MgLi6Na9 in R3m, middle pair; PBEsol; shortest distance between the two Mg atoms 6.436 Å
CdLiPSe4 in I-4, (1 0 0) face, 15.4 Å film; HISS+SOC; theoretical smallest direct gap 3.350 eV